Crystal; Functional; Volume [Å³ per atom]
SD-Li2PO2N; HSE06; 10